coherent epitaxial Mo film on Mg(0001)
functional: rev-vdW-DF2
remark: the same calculation in r2SCAN+rVV10 missed its lab check on wetting
energy change per atom on transferring metal from its unstrained bulk to monolayer 1 (negative when it wets): 2.68 eV
per-atom energy of added monolayer 2 with the unstrained bulk metal as zero: -0.73 eV
per-atom energy of added monolayer 3 with the unstrained bulk metal as zero: 1.01 eV
formation energy of the first monolayer per unit area, from the bulk metal and the bare substrate: 4.87 J/m2
binding energy per atom of the first monolayer relative to free atoms (positive = bound): 4.08 eV
energy change per atom on swapping the first monolayer with the substrate's outermost layer: -1.01 eV

NH3 adsorbed on Si-terminated PtSi(011) (axes b < a < c)
functional: rev-vdW-DF2
remark: this method missed its lab check on binding energies
harmonic Gibbs free energy of adsorption at 10 Pa and 200 °C: -0.01 eV
harmonic Gibbs free energy of adsorption at 10 Pa and 300 °C: 0.22 eV
harmonic Gibbs free energy of adsorption at 10 Pa and 400 °C: 0.44 eV

the reaction cyclo[CH(SiCl)CHCHCHCH]* → cyclo[CH(Si)CHCHCHCH]* + Cl* on Si-terminated C54-TiSi2(111)
functional: rev-vdW-DF2
remark: this method missed its lab check
barrier height from the adsorbed reactant to the transition state: 0.61 eV

Sn_Si defect in a free-standing MoSi₂N₄ monolayer
functional: dielectric-dependent range-separated hybrid r²SCAN
remark: such values missed their lab check
(0/-1) charge transition level above the VBM: 1.35 eV
(0/-1) charge transition level below the CBM: 1.50 eV
Fermi-level position of the 0/-1 charge-state transition, with the vacuum level as zero: -4.68 eV

reaction RuCp2* → Ru(cyclo[CCHCHCHCH])(Cp)* + H* on Ru(0001)
functional: RPBE//rev-vdW-DF2
remark: the reactant is unbound in this method, so this means little
barrier height from the adsorbed reactant to the transition state: 0.23 eV

one Zn atom filling a monovacancy 4.4 Å beneath the W(110) surface
functional: rev-vdW-DF2
remark: this method missed its lab check on pure metals
formation energy of substitutional Zn on the W site (referenced to the elemental solids): 1.13 eV

bixbyite indium oxide [Ia3̄, cubic], Sc_In center, charge +1, spin 1/2, on the In site with 6 O at a mean 2.19 Å, about C1 symmetry, nucleus: O with 3 In at 2.10 to 2.28 Å and 1 Sc at 2.17 Å, 2.67 Å from the atom with the most spin
functional: r²SCAN on HSE06 geometries
remark: in a test radical the isotropic part was over 25% off the all-electron value
¹⁷O hyperfine coupling (A_xx + A_yy + A_zz)/3: -15.1 MHz
¹⁷O anisotropic hfi parameter (A∥ − a)/2: -21.6 MHz

(101)-oriented α-cristobalite SiO₂ with 4.9 single surface silanol groups per square nanometer, etch step (*O)3ZrF + HF(g) → (*O)2ZrF2···*OH (HF adding across the Zr-O back bond; Zr in place of the reacting Si atom), in-plane cell area of 1.63 nm²
functional: rev-vdW-DF2//r²SCAN+rVV10
remark: r2SCAN+rVV10 missed its lab check on barriers; a lower adsorbed state, with the proton already passed, may exist; a lower path may exist
intrinsic activation barrier (referenced to the adsorbed reactants): 0.38 eV

amorphous In-Ga-Zn oxide (In:Ga:Zn = 3:2:1), Zn atom (bonded to 5 O; to 4 O without the defect; 2.59 Å from the defect) at interstitial H (charge -1; as a hydroxyl; nearest metals Zn at 2.6 Å, Ga at 2.6 Å, In at 2.8 Å, Ga at 2.9 Å and Zn at 3.3 Å)
functional: r2SCAN meta-GGA
remark: such values missed their lab check; a learned potential made the glass; metals trap two of the electrons, and in HSE06 such forms are almost never as stable as charge +1; includes a lasting rearrangement of the glass
⁶⁷Zn quadrupolar coupling constant C_Q: 19.5 MHz
asymmetry parameter of the nuclear quadrupole interaction: 0.54

the reactant complex of the gas-phase protolysis Al(CH3)2Cl + HCl → Al(CH3)Cl2 + CH4, singlet
functional: ωB97X-D3(BJ)
H–C distance (bond formed in the reaction): 3.90 angstrom
H-C Mayer bond order (bond formed by the reaction): 0.00

TiO₂ in the α-PbO₂ structure with 2 Ti replaced by Sc and 1 oxygen vacancy in a cell of 8 formula units, lowest in energy of the arrangements tried, cell shape and volume relaxed, space group P1
functional: r²SCAN+rVV10
remark: not checked against measurements; the α-PbO2-type cell is partly reconstructed; the α-PbO2-type cell's phonons weren't tested
shortest lattice parameter: 4.914 angstrom
second-longest lattice constant: 4.950 angstrom
max(a, b, c): 5.147 angstrom
cell volume per formula unit: 30.84 Å^3
maximum atomic displacement from ideal positions: 1.10 angstrom

O–Kr pair (neutral atoms, isolated), most stable electronic state found, plus sign indicates excess positive charge on the Kr side
functional: scalar-relativistic r²SCAN
dipole moment at a separation of 1 Å: -0.61 D
dipole moment at a separation of 1.1 Å: 0.32 D
dipole moment at a separation of 1.2 Å: 1.17 D
dipole moment at a separation of 1.3 Å: 1.89 D
dipole moment at a separation of 1.4 Å: 2.45 D
dipole moment at a separation of 1.5 Å: 2.87 D

2×1-reconstructed Si(001), otherwise H-terminated, reaction SiH3CH3(g) → SiH2CH3* + H* (dissociative adsorption) at the two atoms of one dimer (bare Si and bare Si), surface supercell of 2.36 nm²
functional: HSE06-D3(BJ)//r²SCAN+rVV10 with a ωB97M-V cluster correction
remark: not checked against measurements
adsorption energy before reaction, E(adsorbed) − E(separated): -0.54 eV
reaction energy relative to the separated reactants: -2.46 eV

gas-phase ion-pair formation e⁻ + ZrEt4 → ZrEt3⁺ (rearranged) + C2H5⁻ + e⁻
functional: ωB97M-V//ωB97X-D3(BJ)
remark: not checked against measurements
0 K thermochemical threshold energy: 8.11 eV

gaseous Pt(MeCp)Me, name: methyl(methylcyclopentadienyl)platinum
functional: B2GP-PLYP-D3(BJ)//ωB97X-D3(BJ)
remark: a ground state's spin is unsure
electronic energy of the triplet state with respect to the singlet state: 0.35 eV

amorphous HfO2 with 6.7 OH per nm², reaction O-H* + Ru(EtCp)2 → O-Ru(EtCp)* + EtCpH (Ru(EtCp)2 = bis(ethylcyclopentadienyl)ruthenium) at a full inhibitor layer of (dimethylamino)trimethylsilane (bound by SiMe3(NMe2) + H* → SiC3H9* + C2H7N; 2.5 per nm²), 1.19 nm² cell
functional: HSE06-D3(BJ)//r²SCAN+rVV10
remark: not checked against measurements; one patch of a glass that a learned potential made
overall reaction energy, separated reactants to separated products: 1.55 eV

amorphous GeS₂ network, one Ar atom, deepest energy well in a single cell, centered 3.35 Å from the closest atom of the undisturbed matrix, with a closest contact of 3.40 Å between Ar and S
functional: rev-vdW-DF2 on r²SCAN+rVV10 geometries
remark: not checked against measurements; a learned potential made the glass
incorporation energy E_inc (free-gas reference, negative means bound): -0.17 eV

W at the Σ5 (210)[001] symmetric tilt grain boundary in fcc Ir, substituting for Ir, 6.05 solute atoms per nm²
functional: PBEsol + Landauer transport
remark: the same calculation in r2SCAN missed its lab check on pure metals' clean boundaries; may not be converged
increase in resistance-area product over the clean boundary: 0.542 fΩ m²
specific resistance: 0.990 fΩ m²
electron reflection coefficient R (mean): 67.1 %
ballistic Landauer conductance per unit area: 0.6784 ×10¹⁵ S/m²

polar Pca2₁ phase of Hf₀.₅Zr₀.₅O₂ with 12.5 cat.% In and 12.5 cat.% Ta, stress-free, single Hf₁₂Zr₁₂In₄Ta₄O₆₄ special quasirandom structure, lowest-barrier path found without constraints for polarization reversal in 32 formula units
functional: r2SCAN meta-GGA
remark: not checked against measurements
transition-state energy for polarization switching, relative to the initial polar state: 45.6 meV per formula unit

amorphous HfAl₂O₅ network, one He atom, at the transition state in one cell's bottleneck window, ringed by 2 aluminum, 2 hafnium and 4 oxygen atoms, centered 1.59 Å from the nearest atom of the unperturbed matrix, closest approach 1.99 Å between helium and oxygen
functional: r²SCAN+rVV10
remark: a learned potential made the glass
largest harmonic wavenumber of the guest species with the host immobilized: 900 cm-1
2nd highest harmonic vibrational wavenumber of the guest in the rigid glass: 320 cm-1

Si(nPr)Cl3 adsorbed on hydroxylated monoclinic ZrO2(-111), with 4.5 bridging OH per nm², molecular adsorption, coverage 0.75 nm⁻²
functional: RPBE-D3//r²SCAN+rVV10
remark: not checked against measurements; partly dissociated, with a bond stretched by over 18%; at best metastable, as a reacted form is lower in r2SCAN+rVV10; a bond of the surface opens
binding energy to the surface (negative if bound): -1.38 eV

amorphous Al₂O₃ surface bearing 7.2 OH groups per nm², reaction Ru(tmm)(CO)3 → Ru(tmm)(CO)2* + CO (Ru(tmm)(CO)3 = tricarbonyl(trimethylenemethane)ruthenium) at a full inhibitor layer of butylphosphonic acid (bound by BuPO3H2 + OH* → PC4H10O3* + H2O; 5.4 per nm²), 1.11 nm² surface unit cell, gas-phase pressure of 10 Pa
functional: transition-state theory on optB88-vdW//r²SCAN+rVV10
remark: not checked against measurements; a structure isn't fully relaxed; a surface atom is drawn up, over an unknown barrier; from a constrained structure, not a true saddle; one patch of a glass that a learned potential made; the reference layer relaxed to a lower form; the slab has a lower form; with estimated vibrations
log10 of the first-order rate constant for reaction of the adsorbed species, in s⁻¹, at 250 °C: -138.7

a-InGaZnO₄ at a low density of 5.53 g/cm³, O atom (neighbours In at 2.08 Å (which has 4 O), In at 2.18 Å (5 O), In at 2.28 Å (6 O), In at 2.33 Å (5 O); 2.65 Å from the defect) at an O vacancy (charge +2; the missing O was bonded to 3 In and 1 Ga; nearest metals In at 1.7 Å, Ga at 2.5 Å, In at 2.5 Å, In at 2.6 Å and Zn at 3.0 Å), 1 eV broadening, energies calibrated against the measured ZnO peak
functional: LAK with a full core hole on r²SCAN geometries
remark: such values missed their lab check; a learned potential made the glass; includes a lasting rearrangement of the glass
E_onset (O K-edge, σ = 0.25 Mb): 531.36 eV
center of gravity of the O K-edge absorption from 528 to 548 eV: 538.01 eV
position of the 1st of 2 absorption peaks at the O K edge: 532.7 eV
absorption peak position E_peak at the O K edge (peak 2 of 2): 537.2 eV

F⁻ formation from gaseous GeFI₃ by electron-induced ion-pair dissociation, leaving GeI₃⁺
functional: PBE0-D3(BJ)//ωB97X-D3(BJ)
remark: not checked against measurements
0 K thermochemical threshold energy: 9.00 eV

amorphous In-Ga-Zn-O (In:Ga:Zn = 10:1:1), O atom (bonded to 2 In and 1 Ga; 3.04 Å from the defect) at interstitial H (charge +1; as a hydroxyl; nearest metals In at 2.5 Å, In at 2.6 Å, In at 2.8 Å, In at 2.9 Å and In at 2.9 Å)
functional: r2SCAN meta-GGA
remark: not checked against measurements; a learned potential made the glass; the structure isn't a minimum in HSE06; includes a lasting rearrangement of the glass; without the cell's charged background, about 0.2 eV higher per unit of positive charge; with the core hole its sign may differ
initial-state O 1s binding energy relative to the average for oxygen in the defect-free film: -0.06 eV
initial-state contribution to the O 1s binding energy shift, referenced to the same atom with no defect present: -0.04 eV

the gas-phase dissociation Ru(acac)(CO) → Ru(acac) + CO, acac: acetylacetonato
functional: r²SCAN-D4//ωB97X-D3(BJ)
remark: not checked against measurements; a ground state's spin is unsure
bond dissociation energy at 0 K: 2.90 eV

IrAl [Pm-3m], P trapped at a vacancy of Ir, P next to 8 Al and 6 Ir, including the vacancy's formation, P taken from PH3 with release of H2, removed Ir referred to the pure element
functional: r²SCAN+rVV10 on rescaled r²SCAN geometries
remark: not checked against measurements; the real crystal is probably full of vacancies, unlike this ideal one
solution energy without ZPE correction: 3.56 eV
solution energy including r2SCAN zero-point energy: 3.36 eV

β-Si3N4(0001) with 6.0 OH and 6.0 NH per nm², reaction O-H* + Ru(EtCp)(dmpd) → O-Ru(EtCp)* + Hdmpd (Ru(EtCp)(dmpd) = (2,4-dimethylpentadienyl)(ethylcyclopentadienyl)ruthenium), 1.50 nm² cell, gas at 10 Pa
functional: transition-state theory on rev-vdW-DF2//r²SCAN+rVV10
remark: this method missed its lab check on sticking probabilities; the slab has a lower form
log10 of the site-normalized net reaction rate in s⁻¹ at 150 °C, with competing channels neglected: -8.7
log10 of the site-normalized net reaction rate in s⁻¹ at 250 °C, with competing channels neglected: -5.9
log10 of the site-normalized net reaction rate in s⁻¹ at 350 °C, with competing channels neglected: -4.1
log10 of the site-normalized net reaction rate in s⁻¹ at 450 °C, with competing channels neglected: -3.3

HF adsorbed on bare NiSi(010), in the setting Pnma, whose b is the shortest axis, coverage 0.89 per nm², intact
functional: RPA@PBEsol//r²SCAN+rVV10
remark: not checked against measurements; the thin slab distorts; the surface is metastable, as it has a lower form; at best metastable, as a reacted form is lower in r2SCAN+rVV10
binding energy to the surface (negative if bound): -0.11 eV

intermetallic HfRhSn [P6̄2c, hexagonal], r2SCAN lattice parameters and atomic positions
functional: PBEsol + Boltzmann transport with a constant mean free path
remark: not checked against measurements
transverse Lorentz-force magnetoresistance Δρ/ρ (mean over three axes, B × MFP = 100 T nm): 1.2 %
transverse Lorentz-force magnetoresistance Δρ/ρ (mean over three axes, B × MFP = 1000 T nm): 49 %
longitudinal orbital magnetoresistance Δρ/ρ at Bℓ = 100 T nm, averaged over three axes: 0.70 %
longitudinal orbital magnetoresistance Δρ/ρ at Bℓ = 1000 T nm, averaged over three axes: 29 %

clean (111) surface of copper, RuO4 adsorbed on a full inhibitor layer of ethanethiol (bound by EtSH → C2H5S* + ½ H2; 6.1 per nm²), less one molecule per cell,, supercell area of 1.48 nm²
functional: transition-state theory on rev-vdW-DF2//r²SCAN+rVV10
remark: not checked against measurements; the inhibitors move aside, over an unknown barrier; with estimated vibrations
Arrhenius activation energy of molecular desorption at 250 °C: 2.24 eV
lg(k_des/s⁻¹), molecular desorption, T = 150 °C: -9.7
lg(k_des/s⁻¹), molecular desorption, T = 250 °C: -4.5
lg(k_des/s⁻¹), molecular desorption, T = 350 °C: -1.1

Cl loss from CH₃Cl* to give CH₃* and Cl* on the Si-terminated (101̄1) facet of hexagonal-phase MoSi₂
functional: r²SCAN+rVV10//rev-vdW-DF2
remark: not checked against measurements
reaction energy for separately adsorbed reactants and products: -2.15 eV